[LDA] PdTlKClBr3 [Pm]: energy of mixing from Tl2PdClBr3 and K2PdClBr3 in the Amm2 structure = 2.117 meV/atom